Computed values

Li2LaSn (space group Fm-3m)
functional: r2SCAN
E_form: -0.55 eV/atom

NaIn₂GaF₆ (space group Fm3̄m, cubic)
functional: DD-RSH-CAM with spin-orbit coupling
computed bandgap difference (lowest direct − fundamental, DD-RSH-CAM): 0.00 eV

LiZnP (space group P6₃mc, hexagonal)
functional: PBEsol
mass density: 3.90 g/cc

Ba₂Cu₂Ga (space group P3̄m1, trigonal)
functional: r2SCAN
mass density: 5.04 g/cc
energy above the lowest-energy combination of other phases: 26 meV atom⁻¹
cohesive energy per atom: 3.13 eV/atom
density of states at the Fermi level: 0.71 per eV per atom

CaI₂ (space group C2/m, monoclinic)
functional: DD-r2SCANH with spin-orbit coupling
energy by which the lowest direct gap exceeds the band gap with the DD-r2SCANH functional: 0.21 eV

PbTiSe₂ (space group R3̄m, rhombohedral)
functional: r2SCAN
remark: the magnetic order is undecided
magnetic moment: 0.00 Bohr magnetons per atom

NbOCl2 (space group Fddd)
functional: HSE06
computed bandgap: 1.83 eV

LaSbPo (space group P2₁/m, monoclinic)
functional: r2SCAN+rVV10
computed bandgap: 0.00 eV

Li2ThP2 (space group P-3m1)
functional: HSE06+D3
computed E_g (direct): 1.81 eV
computed band gap with SOC: 1.55 eV
mass density: 5.28 g/cc
energy above the lowest-energy combination of other phases: 29 meV atom⁻¹

BaSeO₃ (space group P2₁/m, monoclinic)
functional: HSE06+D3
magnetic moment: 0.00 Bohr magnetons per atom

Sc2CoSi (space group Fm-3m)
functional: r2SCAN
cell volume per atom: 16.7 Å3/atom

Cs3Ag3Sb2 (space group R-3m)
functional: r2SCAN+rVV10
mass density: 5.54 g/cc
energy above the lowest-energy combination of other phases: -13 meV atom⁻¹
cohesive energy per atom: 2.60 eV/atom

Li₂AuN (space group F4̄3m, cubic)
functional: PBEsol
magnetic moment: 0.00 Bohr magnetons per atom

NaAlI4 (space group I-4)
functional: r2SCAN+rVV10
orientation-averaged dn/dp: 105.85 10⁻³ per GPa
maximum M_2 (longitudinal acoustic mode): 236 10⁻¹⁵ s³/kg
maximum Brillouin figure of merit n⁷p²/(ρv): 945.5 10⁻⁹ m² s/kg

AuPO₃ (space group C222₁, orthorhombic)
functional: vdW-DF3-opt2
cell volume per atom: 15.3 Å3/atom

Na₂TiNiH₆ (space group P4/mmm, tetragonal)
functional: PBEsol
cell volume per atom: 9.2 Å3/atom

TiTa₇ (space group I4/mmm, tetragonal)
functional: r2SCAN
cell volume per atom: 18.0 Å3/atom

PdSiS (space group P2₁3, cubic)
functional: r2SCAN
mass density: 5.61 g/cc
cohesive energy per atom: 4.43 eV/atom

KBa₄B₃N₆ (space group Im3̄m, cubic)
functional: r2SCAN
computed bandgap: 2.48 eV

MgZr₃P₄ (space group Pm3̄m, cubic)
functional: r2SCAN
E_form: -1.31 eV/atom

Rb₂SrH₂F₂ (space group I4/mmm, tetragonal)
functional: r2SCAN+rVV10
mass density: 3.08 g/cc
energy above the lowest-energy combination of other phases: 58 meV atom⁻¹
cohesive energy per atom: 3.37 eV/atom

SrNiZnSi (space group Cmcm)
functional: r2SCAN
computed bandgap: 0.00 eV

GdIrH₂ (space group P6₃/mmc, hexagonal)
functional: r2SCAN
remark: the magnetic order is undecided
largest atomic magnetic moment: 6.89 μ_B
μ_0M: 1.51 T
abs((N_↑ − N_↓)/(N_↑ + N_↓)) at E_F: 57 %
energy of the lowest non-ferromagnetic order relative to the ferromagnetic state: 0.0 meV per magnetic atom

SrAs (space group P6̄m2, hexagonal)
functional: PBEsol
E_form: -1.06 eV/atom

Pd₂B (space group Pnnm, orthorhombic)
functional: r2SCAN+rVV10
magnetic moment: 0.00 Bohr magnetons per atom

Pt₄Be₃ (space group Im3̄m, cubic)
functional: r2SCAN
magnetic moment: 0.00 Bohr magnetons per atom

KCrH₃ (space group Pm3̄m, cubic)
functional: r2SCAN+rVV10
E_form: -0.17 eV/atom

CsLiZnSe₂ (space group I4̄m2, tetragonal)
functional: r2SCAN, of the electrons alone, at long wavelengths
optical birefringence: 0.146
optical index n: 2.183

In₄Ge₅Se₄Br₂ (space group R3̄m, rhombohedral)
functional: r2SCAN+rVV10
B: 31 GPa
modulus of elasticity in shear: 18 GPa
Young modulus: 44 GPa

NaBaI₃ (space group Pnma, orthorhombic)
functional: r2SCAN
cell volume per atom: 40.7 Å3/atom

Hf₂AsN (space group P6₃/mmc, hexagonal)
functional: r2SCAN
magnetic moment: 0.00 Bohr magnetons per atom

Nb4NiP (space group I422)
functional: r2SCAN+rVV10
mass density: 8.24 g/cc
cohesive energy per atom: 6.53 eV/atom
density of states at the Fermi level: 0.608 per eV per atom